Computed values

Calculations on Ir₄Ba₃Ge₁₆ (116) (No. 139) with r²SCAN+rVV10 yield a workfunction of 4.12 eV.
With r²SCAN, we obtain for Sc₄Ge₂AsSe (No. 166) (no spin) a cell volume per atom of 20.8 Å³ per atom.
Calculations on BeSi₄O₉ (No. 5) with HSEsol yield a cell volume per atom of 11.8 Å³ per atom.
Calculations on the (100) surface of RhBi2 (P21/c) (sites: 1) with RPA, on RPBE's structures yield a ΔE_O* (RPA) of 1.33 eV, an E_ads^RPA(OH) of 0.55 eV and an E_ads(O) − E_ads(OH) (RPA) of 0.78 eV.